First-principles data

Si₂CGe (space group Cmm2), As-for-Ge substitution (site 2 of 2), As doping level: 25% by PBEsol -> electronic density of states near the Fermi level (within about 0.4 eV) 0.146 states/eV per atom
HfAu5Ag2 (space group Fmmm) by MS1 -> electronic density of states near the Fermi level (within about 0.4 eV) 0.318 states/eV per atom
CaTiSb₂ (space group R-3m), Nb-for-Ti substitution, on 1 of 7 sublattice sites by r2SCAN+SOC -> electronic density of states near the Fermi level (within about 0.4 eV) 0.456 states/eV per atom
Sr₈Sb₅S (space group I-4) by BEEF-vdW -> electronic density of states near the Fermi level (within about 0.4 eV) 0.551 states/eV per atom
CoPt₄ (space group C2/m), Ag-for-Pt substitution, on 1 of 24 sublattice sites by PBEsol -> electronic density of states near the Fermi level (within about 0.4 eV) 1.280 states/eV per atom, spin polarization P close to the Fermi level -27.94 %, net spin magnetization integrated over the cell 17.25 μB, max. atomic spin moment m_s 2.008 μB
Sr₂Pt₆BSb (space group R-3m), Al-for-B substitution, on 1 of 4 sublattice sites by PBEsol -> electronic density of states near the Fermi level (within about 0.4 eV) 0.423 states/eV per atom
V₄Pt₅Pd (space group P4/mmm), Ir-for-Pt substitution (site 3 of 3), Ir doping level: 10% by r2SCAN -> electronic density of states near the Fermi level (within about 0.4 eV) 0.758 states/eV per atom
BaZn₂GaP (space group I4mm) by PBEsol -> electronic density of states near the Fermi level (within about 0.4 eV) 0.201 states/eV per atom
Fe₇Ir (space group P4/mmm) by r2SCAN+rVV10 -> electronic density of states near the Fermi level (within about 0.4 eV) 0.652 states/eV per atom, spin polarization P close to the Fermi level -39.37 %, max. atomic spin moment m_s 2.893 μB
TiCoAl (space group Cmcm) by r2SCAN -> electronic density of states near the Fermi level (within about 0.4 eV) 0.722 states/eV per atom
Ca₄Zn₃In (space group Fmmm) by PBEsol -> electronic density of states near the Fermi level (within about 0.4 eV) 0.609 states/eV per atom
Y₄SiSeS₂ (space group P2/m) by HSE06 -> electronic density of states near the Fermi level (within about 0.4 eV) 0.279 states/eV per atom
bcc sodium, substitutional Zr impurity, on 1 of 32 sublattice sites by r2SCAN+SOC (remark: doubtful: the k-mesh, or the interpolation on it, may be too coarse) -> electronic density of states near the Fermi level (within about 0.4 eV) 0.643 states/eV per atom
Sc₂GeTe (space group R-3m) by PBEsol -> electronic density of states near the Fermi level (within about 0.4 eV) 0.246 states/eV per atom
AuAg₁₄Zn (space group Amm2), neutral Ag-site vacancy (site 5 of 7), 32-atom simulation cell by SOGGA -> electronic density of states near the Fermi level (within about 0.4 eV) 0.250 states/eV per atom
RhCoAl2 (space group Fm-3m), neutral Rh vacancy, 32-atom cell by PBEsol -> electronic density of states near the Fermi level (within about 0.4 eV) 0.345 states/eV per atom